First-principles data

Compound	Space group	System	Theory	Remark	Elastic strain energy per atom at a shear strain of 1.4% [meV atom⁻¹]	Elastic strain energy per atom at a shear strain of 3.5% [meV atom⁻¹]	Elastic strain energy per atom at a shear strain of 5.2% [meV atom⁻¹]	Elastic strain energy per atom at a shear strain of 6.1% [meV atom⁻¹]	Elastic strain energy per atom at a shear strain of 7% [meV atom⁻¹]	Elastic strain energy per atom at a shear strain of 8% [meV atom⁻¹]
tin(IV) sulfide	P3̄m1, no. 164	1T phase, slip plane (0001), shear direction [11̄00], remaining stresses relaxed to zero	r2SCAN+rVV10	the indices depend on the axes' setting, which may be turned 180° about c from the usual one	0.1	0.7	1.5	1.9	2.4	2.9